Relaxed structures from a DFT study of W substituting for Ru at the coincidence interface of RuAl(110) with Si-terminated 3C-SiC(111)

They can include metastable forms and reference structures, such as a clean host or a free molecule. Learned potentials proposed many of the starting structures, and made any amorphous part.

A periodic cell (Al78C80Ru77Si80W), relaxed in r2SCAN with the first 66 atoms held:
316
Lattice="-8.9482 8.4365 0 -5.9655 -12.6547 0 -0.5415 -0.1772 22.9711" pbc="T T T"
Si -8.289 -10.577 20.204
Si -5.266 -9.76 20.234
Si -10.53 -8.459 20.198
Si -4.512 -6.818 20.2
Si -12.781 -6.377 20.186
Si -9.772 -5.571 20.23
Si -6.78 -4.674 20.187
Si -14.988 -4.277 20.176
Si -3.815 -3.89 20.176
Si -11.979 -3.455 20.225
Si -9.026 -2.583 20.207
Si -6.049 -1.75 20.206
Si -3.044 -0.958 20.249
Si -11.249 -0.465 20.199
Si -8.294 0.38 20.213
Si -5.274 1.254 20.211
Si -10.504 2.497 20.154
Si -7.533 3.328 20.23
Si -9.776 5.386 20.202
Si -7.515 -7.658 20.253
C -7.003 -9.369 20.807
C -9.242 -7.257 20.842
C -3.278 -5.556 20.793
C -11.516 -5.171 20.834
C -8.513 -4.281 20.769
C -5.529 -3.414 20.829
C -2.553 -2.675 20.818
C -10.742 -2.168 20.755
C -12.961 -0.067 20.777
C -10.011 0.809 20.804
C -7.011 1.589 20.839
C -9.258 3.713 20.79
C -6.299 4.602 20.774
C -8.579 6.693 20.828
C -6.235 -6.356 20.936
C -13.73 -3.068 20.883
C -7.768 -1.312 20.882
C -4.812 -0.457 20.858
C -1.851 0.372 20.894
C -4.04 2.533 20.858
Ru -6.372 -0.106 22.499
Ru -6.388 -4.475 22.636
Ru -15.377 -4.432 22.608
Ru -3.488 -0.151 22.619
Ru -9.481 -8.559 22.699
Ru -6.478 -8.618 22.744
Ru -3.326 -4.41 22.695
Ru -9.369 -4.341 22.678
Ru -9.439 -0.077 22.74
Al -11.008 1.851 22.734
Al -10.937 -6.439 22.801
Ru -12.351 -4.352 22.76
Al -4.968 -2.362 22.795
Al -2.024 -2.256 22.817
Al -10.909 -2.214 22.808
Al -7.884 -2.237 22.832
Al -7.847 1.945 22.787
Ru -6.439 4.141 22.818
Al -7.944 6.161 22.79
Al -7.885 -10.7 22.891
Al -7.975 -6.51 22.857
Al -4.991 -6.472 22.894
Al -13.923 -2.303 22.874
Ru -12.575 -0.149 22.872
Al -4.851 2.02 22.853
Ru -9.382 3.953 22.886
Al -7.367 -4.18 1.827
Al -4.389 -4.2 1.834
Ru -5.878 -2.081 1.835
Ru -5.877 2.13 1.847
Ru -8.9 2.186 1.814
Ru -8.884 6.326 1.834
Ru -5.902 -10.542 1.905
Al -10.319 -8.406 1.904
Al -7.414 -8.405 1.862
Ru -11.859 -6.298 1.896
Ru -8.897 -6.265 1.887
Ru -5.917 -6.299 1.928
Al -13.359 -4.198 1.897
Al -10.404 -4.165 1.908
Ru -11.87 -2.052 1.887
Ru -8.868 -2.082 1.858
Ru -2.933 -2.06 1.862
Al -10.328 0.024 1.907
Al -7.374 0.031 1.86
Al -4.42 0.024 1.852
Al -1.398 0.004 1.887
Ru -11.868 2.107 1.897
Ru -2.892 2.101 1.899
Al -4.478 -8.416 1.984
Al -10.453 4.26 1.951
Al -7.349 4.255 1.987
Al -7.362 -10.537 4.017
Ru -8.861 -8.416 3.988
Ru -5.923 -8.416 4.022
Al -10.371 -6.296 4.006
Al -7.399 -6.291 4.007
Al -4.405 -6.305 4.03
Ru -14.845 -4.21 3.992
Ru -11.88 -4.191 3.994
Ru -8.873 -4.177 3.96
Ru -5.887 -4.183 3.955
Ru -2.945 -4.19 4
Al -13.365 -2.08 4.025
Al -10.376 -2.071 3.994
Al -7.381 -2.072 3.985
Al -4.399 -2.076 4.005
Al -1.428 -2.089 3.997
Ru -11.864 0.034 4.016
Ru -8.873 0.043 3.979
Ru -5.897 0.024 3.962
Ru -2.91 0.015 3.987
Al -10.381 2.141 3.989
Al -7.409 2.143 3.956
Al -4.399 2.129 3.979
Ru -8.901 4.246 3.998
Ru -5.877 4.242 3.994
Al -7.402 6.343 3.997
Al -10.371 -4.179 6.043
Al -7.382 -4.177 6.043
Ru -5.907 2.138 6.046
Al -10.367 -8.403 6.075
Al -7.381 -8.416 6.115
Al -4.415 -8.397 6.122
Ru -11.878 -6.293 6.103
Ru -8.865 -6.295 6.098
Ru -5.903 -6.302 6.13
Al -13.38 -4.188 6.101
Al -4.403 -4.189 6.109
Ru -11.876 -2.059 6.125
Ru -8.888 -2.064 6.094
Ru -5.89 -2.079 6.11
Ru -2.899 -2.089 6.148
Al -10.375 0.041 6.105
Al -7.381 0.033 6.09
Al -4.409 0.015 6.076
Al -1.417 0.014 6.113
Ru -2.894 2.114 6.073
Ru -11.86 2.156 6.144
Ru -8.909 2.156 6.088
Al -10.383 4.252 6.112
Al -7.39 4.251 6.07
Ru -8.891 6.344 6.141
Ru -5.894 -10.52 6.16
Al -4.405 2.156 8.03
Ru -8.886 -4.19 8.111
Al -7.4 2.148 8.077
Al -7.425 -10.535 8.23
Ru -8.884 -8.418 8.168
Al -10.353 -6.291 8.155
Ru -14.861 -4.208 8.246
Ru -11.847 -4.172 8.15
Ru -5.928 -4.239 8.183
Al -7.385 -2.076 8.156
Al -4.403 -2.13 8.226
Al -10.408 -2.034 8.19
Ru -2.94 -0.024 8.23
Ru -8.878 0.06 8.203
Ru -5.859 0.071 8.235
Ru -8.853 4.275 8.236
Ru -5.916 4.265 8.191
Ru -5.899 -8.379 8.257
Al -7.404 -6.32 8.256
Al -4.421 -6.29 8.278
Ru -2.886 -4.189 8.274
Al -13.329 -2.05 8.274
Al -1.415 -2.082 8.331
Ru -11.869 0.112 8.253
Al -10.333 2.161 8.29
Al -7.388 6.406 8.261
Al -10.377 -8.299 10.139
Al -4.494 -4.226 10.145
Al -7.455 -8.49 10.195
Al -7.509 -4.176 10.168
Al -13.253 -4.088 10.177
Al -10.326 -4.11 10.167
Al -7.362 -0.17 10.207
Al -10.368 0.122 10.228
Al -10.234 4.193 10.223
Al -7.374 4.445 10.217
Al -4.427 -8.429 10.282
Ru -5.939 -2.165 10.293
Ru -8.924 -2.086 10.255
Al -4.386 -0.227 10.315
Al -1.513 0.065 10.25
W -5.812 2.077 10.337
Ru -3.143 2.108 10.307
Ru -5.91 -10.531 10.354
Ru -8.979 -6.266 10.363
Ru -11.808 -6.235 10.362
Ru -11.801 -2.035 10.449
Ru -8.442 2.091 10.468
Ru -11.897 2.237 10.655
Ru -6.027 -6.279 10.776
Ru -8.825 6.567 10.784
Ru -2.88 -2.327 10.873
Si -8.338 -10.545 12.586
Si -5.379 -9.775 12.575
Si -7.609 -7.58 12.641
Si -4.521 -6.833 12.604
Si -12.738 -6.395 12.563
Si -9.744 -5.525 12.566
Si -15.015 -4.194 12.618
Si -12.001 -3.296 12.611
Si -9.034 -2.536 12.603
Si -6.061 -1.665 12.596
Si -11.316 -0.588 12.619
Si -10.45 2.412 12.56
Si -7.593 3.228 12.637
Si -10.573 -8.531 12.695
Si -6.786 -4.631 12.667
Si -3.86 -3.786 12.654
Si -3.114 -0.794 12.725
Si -8.296 0.478 12.674
Si -5.34 1.315 12.702
Si -9.808 5.427 12.659
C -3.298 -5.513 13.149
C -6.296 -6.357 13.195
C -11.509 -5.067 13.181
C -2.583 -2.537 13.225
C -8.527 6.714 13.174
C -7.09 -9.283 13.271
C -9.331 -7.223 13.295
C -8.523 -4.242 13.276
C -5.555 -3.379 13.302
C -13.756 -2.991 13.301
C -7.784 -1.255 13.276
C -4.833 -0.406 13.319
C -13.043 -0.08 13.262
C -1.829 0.42 13.287
C -10.06 0.745 13.283
C -9.318 3.742 13.277
C -6.352 4.564 13.264
C -10.729 -2.171 13.396
C -7.058 1.644 13.44
C -4.063 2.499 13.402
Si -3.308 -5.545 15.116
Si -11.519 -5.096 15.118
Si -8.543 6.703 15.132
Si -7.068 -9.302 15.163
Si -9.299 -7.217 15.184
Si -6.293 -6.375 15.15
Si -8.535 -4.249 15.16
Si -5.561 -3.4 15.177
Si -13.763 -2.99 15.17
Si -2.596 -2.557 15.168
Si -10.761 -2.159 15.222
Si -7.792 -1.282 15.172
Si -4.823 -0.428 15.199
Si -13.026 -0.064 15.151
Si -1.832 0.405 15.178
Si -10.039 0.773 15.169
Si -4.061 2.502 15.244
Si -9.303 3.744 15.162
Si -6.321 4.585 15.162
Si -7.052 1.652 15.259
C -5.042 -5.114 15.742
C -11.042 4.176 15.749
C -6.55 -10.997 15.794
C -8.777 -8.887 15.843
C -5.802 -8.06 15.786
C -11.04 -6.788 15.772
C -8.027 -5.953 15.774
C -13.265 -4.697 15.757
C -10.269 -3.863 15.812
C -7.286 -2.988 15.796
C -4.311 -2.137 15.794
C -12.513 -1.741 15.808
C -1.33 -1.311 15.762
C -9.516 -0.892 15.825
C -3.555 0.799 15.84
C -11.778 1.211 15.76
C -8.809 2.06 15.81
C -5.803 2.921 15.845
C -8.057 5.013 15.769
C -6.543 -0.043 15.851
Si -6.545 -10.999 17.683
Si -8.775 -8.886 17.719
Si -5.792 -8.068 17.694
Si -11.031 -6.793 17.674
Si -8.026 -5.96 17.685
Si -5.045 -5.121 17.655
Si -13.259 -4.693 17.663
Si -10.27 -3.857 17.701
Si -7.287 -2.994 17.683
Si -4.309 -2.154 17.691
Si -12.505 -1.74 17.692
Si -1.329 -1.322 17.68
Si -9.52 -0.888 17.694
Si -6.543 -0.038 17.72
Si -3.556 0.8 17.717
Si -11.768 1.206 17.662
Si -8.789 2.056 17.69
Si -5.797 2.924 17.709
Si -11.033 4.166 17.66
Si -8.047 5.003 17.676
C -8.274 -10.594 18.327
C -5.285 -9.769 18.319
C -10.514 -8.47 18.308
C -7.508 -7.632 18.342
C -4.548 -6.801 18.298
C -12.776 -6.38 18.291
C -9.768 -5.552 18.318
C -6.771 -4.698 18.288
C -15.004 -4.266 18.289
C -3.814 -3.852 18.278
C -12.015 -3.444 18.31
C -9.009 -2.583 18.313
C -6.036 -1.736 18.325
C -3.062 -0.902 18.341
C -11.254 -0.474 18.29
C -8.277 0.369 18.326
C -5.285 1.23 18.333
C -10.527 2.473 18.273
C -7.536 3.31 18.316
C -9.78 5.421 18.288

A periodic cell (Al78C80Ru77Si80W), relaxed in r2SCAN with the first 66 atoms held:
316
Lattice="-8.9482 8.4365 0 -5.9655 -12.6547 0 -0.5415 -0.1772 22.9711" pbc="T T T"
Si -8.289 -10.577 20.204
Si -5.266 -9.76 20.234
Si -10.53 -8.459 20.198
Si -4.512 -6.818 20.2
Si -12.781 -6.377 20.186
Si -9.772 -5.571 20.23
Si -6.78 -4.674 20.187
Si -14.988 -4.277 20.176
Si -3.815 -3.89 20.176
Si -11.979 -3.455 20.225
Si -9.026 -2.583 20.207
Si -6.049 -1.75 20.206
Si -3.044 -0.958 20.249
Si -11.249 -0.465 20.199
Si -8.294 0.38 20.213
Si -5.274 1.254 20.211
Si -10.504 2.497 20.154
Si -7.533 3.328 20.23
Si -9.776 5.386 20.202
Si -7.515 -7.658 20.253
C -7.003 -9.369 20.807
C -9.242 -7.257 20.842
C -3.278 -5.556 20.793
C -11.516 -5.171 20.834
C -8.513 -4.281 20.769
C -5.529 -3.414 20.829
C -2.553 -2.675 20.818
C -10.742 -2.168 20.755
C -12.961 -0.067 20.777
C -10.011 0.809 20.804
C -7.011 1.589 20.839
C -9.258 3.713 20.79
C -6.299 4.602 20.774
C -8.579 6.693 20.828
C -6.235 -6.356 20.936
C -13.73 -3.068 20.883
C -7.768 -1.312 20.882
C -4.812 -0.457 20.858
C -1.851 0.372 20.894
C -4.04 2.533 20.858
Ru -6.372 -0.106 22.499
Ru -6.388 -4.475 22.636
Ru -15.377 -4.432 22.608
Ru -3.488 -0.151 22.619
Ru -9.481 -8.559 22.699
Ru -6.478 -8.618 22.744
Ru -3.326 -4.41 22.695
Ru -9.369 -4.341 22.678
Ru -9.439 -0.077 22.74
Al -11.008 1.851 22.734
Al -10.937 -6.439 22.801
Ru -12.351 -4.352 22.76
Al -4.968 -2.362 22.795
Al -2.024 -2.256 22.817
Al -10.909 -2.214 22.808
Al -7.884 -2.237 22.832
Al -7.847 1.945 22.787
Ru -6.439 4.141 22.818
Al -7.944 6.161 22.79
Al -7.885 -10.7 22.891
Al -7.975 -6.51 22.857
Al -4.991 -6.472 22.894
Al -13.923 -2.303 22.874
Ru -12.575 -0.149 22.872
Al -4.851 2.02 22.853
Ru -9.382 3.953 22.886
Al -7.367 -4.175 1.829
Al -4.386 -4.195 1.836
Ru -5.878 -2.074 1.834
Ru -8.898 2.192 1.821
Ru -8.882 6.331 1.836
Ru -5.902 -10.537 1.91
Al -10.318 -8.401 1.906
Al -7.413 -8.401 1.863
Ru -11.858 -6.294 1.896
Ru -8.896 -6.261 1.888
Ru -5.915 -6.294 1.928
Al -13.357 -4.194 1.9
Al -10.401 -4.16 1.909
Ru -8.867 -2.075 1.858
Ru -2.931 -2.054 1.861
Ru -11.871 -2.049 1.888
Al -10.329 0.03 1.906
Al -7.372 0.038 1.857
Al -4.418 0.029 1.85
Al -1.394 0.01 1.888
Ru -11.861 2.114 1.902
Ru -5.876 2.139 1.855
Ru -2.893 2.107 1.905
Al -4.475 -8.41 1.986
Al -10.449 4.266 1.955
Al -7.348 4.259 1.99
Al -7.368 -10.523 4.034
Ru -8.86 -8.403 3.991
Ru -5.921 -8.406 4.024
Al -10.375 -6.284 4.002
Al -7.395 -6.279 4.008
Al -4.395 -6.292 4.024
Ru -14.84 -4.194 3.996
Ru -11.876 -4.179 3.998
Ru -8.872 -4.166 3.964
Ru -5.883 -4.168 3.956
Ru -2.936 -4.177 4.003
Al -13.356 -2.066 4.033
Al -10.376 -2.059 3.991
Al -7.381 -2.058 3.979
Al -4.391 -2.061 3.999
Al -1.42 -2.075 3.996
Ru -11.858 0.049 4.018
Ru -5.892 0.042 3.957
Ru -2.902 0.033 3.987
Ru -8.872 0.057 3.974
Al -4.397 2.143 4.004
Al -10.366 2.155 4.018
Al -7.408 2.155 3.977
Ru -8.894 4.257 4.006
Ru -5.875 4.252 4
Al -7.4 6.355 4
Al -7.384 -4.161 6.042
Al -10.362 -8.391 6.086
Al -7.377 -8.396 6.12
Al -4.413 -8.388 6.121
Ru -11.877 -6.273 6.108
Ru -8.874 -6.279 6.087
Ru -5.88 -6.282 6.117
Al -13.367 -4.169 6.109
Al -10.364 -4.166 6.051
Al -4.396 -4.163 6.104
Ru -5.883 -2.059 6.087
Ru -2.882 -2.069 6.147
Ru -11.857 -2.044 6.141
Ru -8.894 -2.047 6.088
Al -4.388 0.04 6.067
Al -1.413 0.041 6.111
Al -10.369 0.067 6.103
Al -7.388 0.052 6.075
Ru -2.897 2.143 6.113
Ru -8.881 2.175 6.144
Ru -5.915 2.155 6.081
Al -10.377 4.26 6.12
Al -7.388 4.268 6.081
Ru -8.885 6.362 6.148
Ru -5.885 -10.505 6.165
Ru -11.864 2.171 6.158
Ru -8.882 -4.153 8.128
Al -7.404 -2.033 8.121
Ru -5.857 0.044 8.148
Al -4.427 2.167 8.097
Al -7.395 -10.523 8.24
Ru -8.874 -8.384 8.19
Al -10.345 -6.264 8.167
Al -7.394 -6.273 8.165
Ru -14.851 -4.207 8.243
Ru -11.83 -4.159 8.166
Ru -5.925 -4.183 8.167
Al -4.38 -2.093 8.212
Al -10.376 -2.007 8.238
Ru -2.918 0.003 8.239
Ru -11.874 0.122 8.242
Ru -8.875 0.097 8.201
Al -7.35 2.173 8.248
Ru -8.854 4.291 8.244
Ru -5.907 4.3 8.179
Ru -5.897 -8.356 8.27
Al -4.441 -6.262 8.306
Ru -2.898 -4.167 8.272
Al -1.413 -2.073 8.345
Al -13.316 -2.043 8.274
Al -10.357 2.186 8.314
Al -7.383 6.404 8.288
Al -10.37 -8.306 10.148
Al -4.52 -4.135 10.142
Al -7.439 -8.608 10.216
Al -13.238 -4.101 10.178
Al -10.284 -4.065 10.178
Al -7.47 -4.057 10.154
Ru -5.956 -2.044 10.24
Al -10.409 0.122 10.235
Al -7.266 0.101 10.184
Al -10.257 4.224 10.227
Al -7.336 4.291 10.219
Al -4.409 -8.444 10.287
Ru -8.831 -1.988 10.305
Al -4.424 -0.106 10.276
Al -1.486 0.061 10.263
Ru -5.685 2.141 10.338
Ru -5.863 -10.553 10.365
Ru -11.807 -6.252 10.37
Ru -8.847 -6.216 10.358
Ru -3.034 2.109 10.35
Ru -11.799 -2.035 10.459
Ru -8.775 2.105 10.532
Ru -12.022 2.266 10.65
W -6.22 -6.304 10.771
Ru -2.886 -2.276 10.847
Ru -8.806 6.55 10.781
Si -10.417 2.399 12.534
Si -8.308 -10.554 12.612
Si -5.364 -9.791 12.594
Si -4.489 -6.871 12.622
Si -12.743 -6.415 12.563
Si -9.759 -5.553 12.562
Si -15.011 -4.21 12.627
Si -3.863 -3.801 12.642
Si -12.001 -3.313 12.612
Si -9.049 -2.553 12.622
Si -6.074 -1.663 12.572
Si -11.321 -0.607 12.639
Si -5.357 1.316 12.634
Si -7.622 3.233 12.615
Si -10.579 -8.535 12.68
Si -7.585 -7.626 12.656
Si -6.803 -4.622 12.662
Si -3.127 -0.789 12.711
Si -8.343 0.46 12.654
Si -9.817 5.424 12.666
C -3.281 -5.522 13.148
C -6.272 -6.36 13.175
C -11.513 -5.088 13.178
C -2.597 -2.538 13.213
C -8.53 6.702 13.176
C -7.071 -9.306 13.302
C -9.319 -7.238 13.285
C -8.541 -4.262 13.276
C -5.563 -3.377 13.288
C -13.752 -3.01 13.311
C -7.8 -1.266 13.27
C -4.847 -0.399 13.294
C -13.039 -0.107 13.294
C -1.825 0.407 13.293
C -10.087 0.73 13.302
C -9.326 3.749 13.298
C -6.356 4.551 13.263
C -10.736 -2.192 13.407
C -7.07 1.633 13.381
C -4.068 2.486 13.368
Si -6.291 -6.378 15.136
Si -3.305 -5.548 15.109
Si -11.52 -5.11 15.12
Si -8.543 6.693 15.135
Si -7.062 -9.316 15.181
Si -9.297 -7.228 15.177
Si -8.544 -4.261 15.161
Si -5.565 -3.401 15.163
Si -13.762 -3.002 15.179
Si -2.602 -2.56 15.161
Si -10.765 -2.17 15.233
Si -7.802 -1.29 15.166
Si -4.832 -0.429 15.179
Si -13.025 -0.073 15.171
Si -1.831 0.396 15.182
Si -10.051 0.767 15.175
Si -7.058 1.643 15.219
Si -4.065 2.49 15.223
Si -9.308 3.743 15.168
Si -6.325 4.575 15.157
C -5.044 -5.116 15.732
C -6.548 -11.01 15.804
C -8.78 -8.9 15.836
C -5.803 -8.062 15.791
C -11.038 -6.801 15.768
C -8.027 -5.964 15.767
C -13.264 -4.709 15.76
C -10.274 -3.874 15.818
C -7.293 -2.996 15.788
C -4.317 -2.137 15.785
C -12.514 -1.752 15.82
C -1.332 -1.319 15.761
C -9.523 -0.9 15.829
C -6.552 -0.046 15.834
C -3.559 0.793 15.831
C -11.784 1.209 15.77
C -8.809 2.052 15.8
C -5.808 2.907 15.826
C -11.047 4.175 15.752
C -8.056 5.006 15.775
Si -5.047 -5.123 17.649
Si -6.545 -11.006 17.689
Si -8.778 -8.893 17.715
Si -5.793 -8.069 17.696
Si -11.031 -6.8 17.672
Si -8.026 -5.965 17.681
Si -13.259 -4.699 17.666
Si -10.272 -3.863 17.704
Si -7.29 -2.999 17.679
Si -4.312 -2.155 17.684
Si -12.506 -1.745 17.699
Si -1.331 -1.328 17.681
Si -9.523 -0.892 17.696
Si -6.547 -0.04 17.709
Si -3.559 0.796 17.711
Si -11.771 1.205 17.666
Si -8.787 2.051 17.683
Si -5.8 2.916 17.698
Si -11.036 4.165 17.66
Si -8.046 4.999 17.677
C -8.276 -10.599 18.326
C -5.287 -9.772 18.322
C -10.517 -8.478 18.303
C -7.511 -7.637 18.341
C -4.551 -6.801 18.3
C -12.775 -6.385 18.292
C -9.768 -5.558 18.318
C -6.773 -4.701 18.285
C -15.004 -4.272 18.291
C -3.817 -3.853 18.276
C -12.017 -3.45 18.315
C -9.01 -2.588 18.313
C -6.039 -1.737 18.32
C -3.064 -0.905 18.338
C -11.256 -0.476 18.293
C -8.278 0.365 18.324
C -5.287 1.225 18.329
C -10.526 2.471 18.272
C -7.536 3.305 18.313
C -9.781 5.417 18.29
